Calculated properties

amorphous SiO2 with 4.1×10¹⁴ OH/cm², reaction O-H* + MoCl5 → O-MoCl4* + HCl at a full inhibitor layer of phenylphosphonic acid (bound by PhPO3H2 + OH* → PC6H6O3* + H2O; 3.4 per nm²), 1.45 nm² cell, gas at 10 Pa
functional: transition-state theory on HSE06-D3(BJ)//r2SCAN+rVV10
remark: not checked against measurements; from a constrained structure, not a true saddle; one patch of a glass that a learned potential made; the slab has a lower form; with estimated vibrations
decadic logarithm of the rate coefficient in s⁻¹ for reaction out of the adsorbed state at 400 °C: -21.0

β-phase Si3N4(0001) covered by 6.0 OH and 6.0 NH per nm², reaction BuSH → SBu* + H* (by S-H scission, opening one of the surface's Si-N bonds; BuSH = butanethiol), 1.50 nm² cell, gas at 10 Pa
functional: transition-state theory on ωB97M-V//r2SCAN+rVV10
remark: r2SCAN+rVV10 missed its lab check on sticking probabilities; a higher saddle may lie on the way; a lower path may exist; the slab has a lower form; with estimated vibrations
decadic logarithm of the rate coefficient in s⁻¹ for reaction out of the adsorbed state at 250 °C: -12.9